Relaxed structures from a DFT study of the solute Au on the (110) surface of Mo (Im-3m); unreconstructed, with the step along [1-11], on the vicinal (5 4 -1) surface with terraces 11.5 Å wide, one Au per 8.1 Å of step

They can include metastable forms, forms that only their symmetry keeps from distorting, and reference structures, such as a clean host or a free molecule. Many lattices were held, and may come from another functional.

A slab (1 Au and 68 Mo atoms), relaxed in PBEsol with the first 33 atoms held:
69
Lattice="8.1268 0 0 0 11.7039 0 0 0 24.6" pbc="T T F"
Mo 0.903 7.524 5.491
Mo 3.612 7.524 5.491
Mo 6.321 7.524 5.491
Mo 1.806 10.032 5.973
Mo 4.515 10.032 5.973
Mo 7.224 10.032 5.973
Mo 0 0.836 6.456
Mo 2.709 0.836 6.456
Mo 5.418 0.836 6.456
Mo 0.903 3.344 6.939
Mo 3.612 3.344 6.939
Mo 6.321 3.344 6.939
Mo 1.806 5.852 7.421
Mo 4.515 5.852 7.421
Mo 7.224 5.852 7.421
Mo 0 8.36 7.904
Mo 2.709 8.36 7.904
Mo 5.418 8.36 7.904
Mo 0.903 10.868 8.387
Mo 3.612 10.868 8.387
Mo 6.321 10.868 8.387
Mo 1.806 1.672 8.869
Mo 4.515 1.672 8.869
Mo 7.224 1.672 8.869
Mo 0 4.18 9.352
Mo 2.709 4.18 9.352
Mo 5.418 4.18 9.352
Mo 0.903 6.688 9.835
Mo 3.612 6.688 9.835
Mo 6.321 6.688 9.835
Mo 1.806 9.196 10.317
Mo 4.515 9.196 10.317
Mo 7.224 9.196 10.317
Mo 0.001 0.004 10.793
Mo 2.708 0.011 10.792
Mo 5.416 0.003 10.788
Mo 0.889 2.529 11.261
Mo 3.593 2.522 11.265
Mo 6.304 2.521 11.26
Mo 4.482 5.047 11.782
Mo 7.191 5.046 11.786
Mo 1.771 5.055 11.782
Mo 2.662 7.548 12.276
Mo 5.368 7.543 12.259
Mo 8.076 7.541 12.278
Mo 0.897 10.045 12.707
Mo 3.598 10.045 12.723
Mo 6.315 10.039 12.745
Mo 1.802 0.841 13.223
Mo 4.518 0.834 13.201
Mo 7.221 0.849 13.183
Mo 5.399 3.345 13.686
Mo 2.69 3.37 13.682
Mo 8.11 3.362 13.687
Mo 0.896 5.885 14.219
Mo 3.598 5.892 14.218
Mo 6.318 5.866 14.213
Mo 7.181 8.303 14.556
Mo 1.79 8.416 14.566
Mo 4.51 8.388 14.576
Mo 5.319 10.822 15.065
Mo 2.8 10.961 15.088
Au 8.121 10.841 15.292
Mo 6.37 1.63 15.482
Mo 3.649 1.657 15.524
Mo 1.01 1.753 15.529
Mo 1.788 4.133 15.936
Mo 4.527 4.088 15.898
Mo 7.239 4.094 15.915

A slab (1 Au and 68 Mo atoms), relaxed in PBEsol with the first 33 atoms held:
69
Lattice="8.1268 0 0 0 11.7039 0 0 0 24.6" pbc="T T F"
Mo 0.903 7.524 5.491
Mo 3.612 7.524 5.491
Mo 6.321 7.524 5.491
Mo 1.806 10.032 5.973
Mo 4.515 10.032 5.973
Mo 7.224 10.032 5.973
Mo 0 0.836 6.456
Mo 2.709 0.836 6.456
Mo 5.418 0.836 6.456
Mo 0.903 3.344 6.939
Mo 3.612 3.344 6.939
Mo 6.321 3.344 6.939
Mo 1.806 5.852 7.421
Mo 4.515 5.852 7.421
Mo 7.224 5.852 7.421
Mo 0 8.36 7.904
Mo 2.709 8.36 7.904
Mo 5.418 8.36 7.904
Mo 0.903 10.868 8.387
Mo 3.612 10.868 8.387
Mo 6.321 10.868 8.387
Mo 1.806 1.672 8.869
Mo 4.515 1.672 8.869
Mo 7.224 1.672 8.869
Mo 0 4.18 9.352
Mo 2.709 4.18 9.352
Mo 5.418 4.18 9.352
Mo 0.903 6.688 9.835
Mo 3.612 6.688 9.835
Mo 6.321 6.688 9.835
Mo 1.806 9.196 10.317
Mo 4.515 9.196 10.317
Mo 7.224 9.196 10.317
Mo 0.004 0.007 10.798
Mo 2.712 0.004 10.786
Mo 5.425 0.005 10.791
Mo 0.888 2.529 11.258
Mo 3.595 2.518 11.258
Mo 6.304 2.526 11.259
Mo 4.46 5.04 11.774
Mo 7.188 5.046 11.777
Mo 1.756 5.051 11.785
Mo 2.669 7.534 12.278
Mo 5.384 7.532 12.268
Mo 8.099 7.523 12.273
Mo 0.912 10.041 12.735
Mo 3.622 10.042 12.716
Mo 6.332 10.019 12.721
Mo 1.815 0.839 13.212
Mo 4.528 0.825 13.198
Mo 7.238 0.85 13.21
Mo 2.68 3.35 13.676
Mo 5.391 3.353 13.671
Mo 8.102 3.394 13.69
Mo 3.572 5.864 14.21
Mo 6.217 5.869 14.159
Mo 4.549 8.394 14.575
Mo 7.237 8.389 14.586
Mo 1.909 8.492 14.58
Au 0.742 6.092 14.735
Mo 5.417 10.888 15.041
Mo 8.119 10.903 15.039
Mo 2.711 10.897 15.077
Mo 3.651 1.644 15.518
Mo 0.979 1.674 15.546
Mo 6.376 1.695 15.505
Mo 1.912 3.979 15.943
Mo 4.536 4.065 15.922
Mo 7.183 4.118 15.893

A slab (1 Au and 68 Mo atoms), relaxed in PBEsol with the first 33 atoms held:
69
Lattice="8.1268 0 0 0 11.7039 0 0 0 24.6" pbc="T T F"
Mo 0.903 7.524 5.491
Mo 3.612 7.524 5.491
Mo 6.321 7.524 5.491
Mo 1.806 10.032 5.973
Mo 4.515 10.032 5.973
Mo 7.224 10.032 5.973
Mo 0 0.836 6.456
Mo 2.709 0.836 6.456
Mo 5.418 0.836 6.456
Mo 0.903 3.344 6.939
Mo 3.612 3.344 6.939
Mo 6.321 3.344 6.939
Mo 1.806 5.852 7.421
Mo 4.515 5.852 7.421
Mo 7.224 5.852 7.421
Mo 0 8.36 7.904
Mo 2.709 8.36 7.904
Mo 5.418 8.36 7.904
Mo 0.903 10.868 8.387
Mo 3.612 10.868 8.387
Mo 6.321 10.868 8.387
Mo 1.806 1.672 8.869
Mo 4.515 1.672 8.869
Mo 7.224 1.672 8.869
Mo 0 4.18 9.352
Mo 2.709 4.18 9.352
Mo 5.418 4.18 9.352
Mo 0.903 6.688 9.835
Mo 3.612 6.688 9.835
Mo 6.321 6.688 9.835
Mo 1.806 9.196 10.317
Mo 4.515 9.196 10.317
Mo 7.224 9.196 10.317
Mo 2.701 0.007 10.798
Mo 5.408 0.012 10.793
Mo 8.122 0.003 10.79
Mo 0.879 2.522 11.266
Mo 3.586 2.528 11.271
Mo 6.302 2.531 11.271
Mo 1.766 5.05 11.796
Mo 7.189 5.047 11.785
Mo 4.483 5.055 11.778
Mo 2.671 7.543 12.268
Mo 5.373 7.539 12.272
Mo 8.091 7.547 12.264
Mo 0.888 10.038 12.73
Mo 3.598 10.04 12.731
Mo 6.308 10.036 12.735
Mo 1.789 0.837 13.22
Mo 4.504 0.836 13.207
Mo 7.211 0.838 13.207
Mo 2.707 3.337 13.64
Mo 5.4 3.357 13.687
Mo 8.116 3.361 13.706
Mo 3.613 5.837 14.21
Mo 0.892 5.907 14.19
Mo 6.324 5.884 14.211
Mo 1.81 8.368 14.572
Mo 4.528 8.378 14.565
Mo 7.23 8.381 14.58
Mo 2.696 10.887 15.034
Mo 5.405 10.898 15.05
Mo 8.121 10.89 15.064
Mo 0.858 1.601 15.502
Mo 3.614 1.706 15.493
Mo 6.325 1.677 15.509
Mo 4.636 4.144 15.937
Mo 7.159 4.1 15.926
Au 1.882 4.132 16.124

A slab (1 Au and 69 Mo atoms), relaxed in PBEsol with the first 33 atoms held:
70
Lattice="8.1268 0 0 0 11.7039 0 0 0 24.6" pbc="T T F"
Mo 0.903 7.524 5.491
Mo 3.612 7.524 5.491
Mo 6.321 7.524 5.491
Mo 1.806 10.032 5.973
Mo 4.515 10.032 5.973
Mo 7.224 10.032 5.973
Mo 0 0.836 6.456
Mo 2.709 0.836 6.456
Mo 5.418 0.836 6.456
Mo 0.903 3.344 6.939
Mo 3.612 3.344 6.939
Mo 6.321 3.344 6.939
Mo 1.806 5.852 7.421
Mo 4.515 5.852 7.421
Mo 7.224 5.852 7.421
Mo 0 8.36 7.904
Mo 2.709 8.36 7.904
Mo 5.418 8.36 7.904
Mo 0.903 10.868 8.387
Mo 3.612 10.868 8.387
Mo 6.321 10.868 8.387
Mo 1.806 1.672 8.869
Mo 4.515 1.672 8.869
Mo 7.224 1.672 8.869
Mo 0 4.18 9.352
Mo 2.709 4.18 9.352
Mo 5.418 4.18 9.352
Mo 0.903 6.688 9.835
Mo 3.612 6.688 9.835
Mo 6.321 6.688 9.835
Mo 1.806 9.196 10.317
Mo 4.515 9.196 10.317
Mo 7.224 9.196 10.317
Mo 2.706 0.007 10.796
Mo 5.412 0.004 10.798
Mo 8.122 0.004 10.798
Mo 0.881 2.528 11.265
Mo 3.587 2.525 11.265
Mo 6.299 2.526 11.266
Mo 1.765 5.048 11.789
Mo 4.492 5.038 11.765
Mo 7.199 5.054 11.796
Mo 2.674 7.551 12.273
Mo 5.389 7.551 12.263
Mo 8.097 7.552 12.276
Mo 3.598 10.037 12.738
Mo 6.3 10.031 12.741
Mo 0.882 10.053 12.725
Mo 1.798 0.838 13.214
Mo 4.507 0.839 13.218
Mo 7.214 0.837 13.214
Mo 2.673 3.355 13.701
Mo 5.392 3.353 13.686
Mo 8.093 3.354 13.695
Mo 3.659 5.861 14.141
Mo 6.337 5.881 14.21
Mo 0.901 5.888 14.26
Mo 1.811 8.426 14.598
Mo 4.519 8.369 14.617
Mo 7.23 8.382 14.582
Mo 2.693 10.891 15.069
Mo 5.392 10.895 15.056
Mo 8.108 10.904 15.054
Mo 0.91 1.65 15.528
Mo 3.625 1.688 15.517
Mo 6.32 1.694 15.516
Mo 1.767 4.071 15.949
Mo 7.212 4.11 15.931
Mo 4.51 4.17 15.933
Au 2.726 6.62 16.492

A slab (1 Au and 69 Mo atoms), relaxed in PBEsol with the first 33 atoms held:
70
Lattice="8.1268 0 0 0 11.7039 0 0 0 24.6" pbc="T T F"
Mo 0.903 7.524 5.491
Mo 3.612 7.524 5.491
Mo 6.321 7.524 5.491
Mo 1.806 10.032 5.973
Mo 4.515 10.032 5.973
Mo 7.224 10.032 5.973
Mo 0 0.836 6.456
Mo 2.709 0.836 6.456
Mo 5.418 0.836 6.456
Mo 0.903 3.344 6.939
Mo 3.612 3.344 6.939
Mo 6.321 3.344 6.939
Mo 1.806 5.852 7.421
Mo 4.515 5.852 7.421
Mo 7.224 5.852 7.421
Mo 0 8.36 7.904
Mo 2.709 8.36 7.904
Mo 5.418 8.36 7.904
Mo 0.903 10.868 8.387
Mo 3.612 10.868 8.387
Mo 6.321 10.868 8.387
Mo 1.806 1.672 8.869
Mo 4.515 1.672 8.869
Mo 7.224 1.672 8.869
Mo 0 4.18 9.352
Mo 2.709 4.18 9.352
Mo 5.418 4.18 9.352
Mo 0.903 6.688 9.835
Mo 3.612 6.688 9.835
Mo 6.321 6.688 9.835
Mo 1.806 9.196 10.317
Mo 4.515 9.196 10.317
Mo 7.224 9.196 10.317
Mo 2.704 0.002 10.799
Mo 5.411 0.004 10.792
Mo 8.124 0.004 10.795
Mo 0.881 2.527 11.261
Mo 3.588 2.526 11.26
Mo 6.298 2.526 11.259
Mo 1.768 5.049 11.786
Mo 4.479 5.05 11.788
Mo 7.187 5.053 11.786
Mo 2.688 7.535 12.246
Mo 8.092 7.55 12.275
Mo 5.394 7.553 12.277
Mo 0.889 10.035 12.748
Mo 3.601 10.037 12.735
Mo 6.306 10.041 12.732
Mo 1.796 0.842 13.217
Mo 4.496 0.836 13.209
Mo 7.2 0.861 13.19
Mo 2.672 3.356 13.689
Mo 5.376 3.36 13.69
Mo 8.088 3.363 13.689
Mo 0.909 5.879 14.213
Mo 3.618 5.881 14.212
Mo 6.328 5.887 14.225
Mo 1.842 8.332 14.567
Mo 4.542 8.383 14.581
Mo 7.241 8.376 14.621
Mo 2.702 10.902 15.1
Mo 5.387 10.896 15.067
Mo 8.056 10.937 15.06
Mo 0.917 1.686 15.515
Mo 3.618 1.666 15.522
Mo 6.324 1.678 15.5
Mo 1.817 4.11 15.915
Mo 4.52 4.121 15.915
Mo 7.215 4.115 15.917
Au 1.098 9.41 16.89
